Calculated properties

crystal & case & theory & remark & E$_{v}$ vs. top-surface vacuum level [eV] & conduction band edge with respect to the vacuum level above the slab [eV] \\
\hline
a 5-layer stack of WSe2 in AbA BcB AbA BcB CaC stacking & sites lettered from the bottom, anions in capitals & optB86b-vdW & not checked against measurements & -5.115 & -4.031 \\